First-principles data

compound	space group	case	theory	density of states N(E) averaged over approximately E_F ± 0.2 eV [states/eV per atom]
tetragonal Sc4ZrAg (101) surface	P4/mmm	9.3 Å thick film	r²SCAN	1.294